PtTe2 [P-3m1], neutral Te-on-Pt antisite, 27-atom cell by PBE+D3(BJ) (remark: doubtful: the cell, or its vacuum, may be too small for this result) → average DOS within approximately ±0.4 eV of the Fermi level 0.401 states/eV per atom
iron palladium (FePd) [P63/mmc] by PBEsol → average DOS within approximately ±0.4 eV of the Fermi level 0.903 states/eV per atom, spin polarisation of the electronic states near the Fermi level -59.66 %, maximum local spin moment 2.844 Bohr magnetons; vs experimental value: FePd (CuAuI type, P4/mmm): ordered moment = 2.85 μB (for Fe)
Ta3AlC2 MAX phase, Zr(Ta) center (3-fold site), 16.7% Zr by r2SCAN → average DOS within approximately ±0.4 eV of the Fermi level 0.283 states/eV per atom
Pt2Sn3 [P63/mmc], Bi substituting for Sn (6-fold site), 16.7% Bi by PBE (remark: doubtful) → average DOS within approximately ±0.4 eV of the Fermi level 0.390 states/eV per atom
Cu3Cd3P4 [P-43m] by LAK → average DOS within approximately ±0.4 eV of the Fermi level 0.472 states/eV per atom
HfTiSe2Te2 [P3m1], Nb(Ti) center, 1 in 4 by PBE+D3(BJ) (remark: doubtful) → average DOS within approximately ±0.4 eV of the Fermi level 0.394 states/eV per atom
NiAs-type titanium(II) sulfide, neutral S(i) center, 36-atom cell by PBE → average DOS within approximately ±0.4 eV of the Fermi level 0.594 states/eV per atom
AgCuAl2 [P4mm], Li substituting for Ag, 1 in 8 by PBE (remark: doubtful) → average DOS within approximately ±0.4 eV of the Fermi level 0.387 states/eV per atom
FeSi-type chromium monosilicide, neutral v(Cr) center, 32-atom cell by r2SCAN → average DOS within approximately ±0.4 eV of the Fermi level 0.838 states/eV per atom
D022 ZrAl3 [I4/mmm], neutral Al vacancy (site 2 of 2), 36-atom cell by r²SCAN+rVV10 → average DOS within approximately ±0.4 eV of the Fermi level 0.416 states/eV per atom
γ-brass Au5Cd8, neutral v(Cd) center (11-fold site), 26-atom cell by r²SCAN+D3(BJ) (remark: doubtful) → average DOS within approximately ±0.4 eV of the Fermi level 0.293 states/eV per atom
ordered Ta0.75Nb0.25C [P-6m2] by PBE → average DOS within approximately ±0.4 eV of the Fermi level 0.398 states/eV per atom
TaNbN [P31m] by LAK → average DOS within approximately ±0.4 eV of the Fermi level 0.352 states/eV per atom
NiIrSi2 [Pmn21], Cu substituting for Ir, 25% Cu by r2SCAN → average DOS within approximately ±0.4 eV of the Fermi level 0.231 states/eV per atom
In2AlNAs2 [Imm2], neutral v(N) center, 30-atom cell by PBEsol → average DOS within approximately ±0.4 eV of the Fermi level 0.187 states/eV per atom
Be12Ti [C2/m], neutral v(Be) center (12-fold site), 26-atom cell by r2SCAN → average DOS within approximately ±0.4 eV of the Fermi level 0.211 states/eV per atom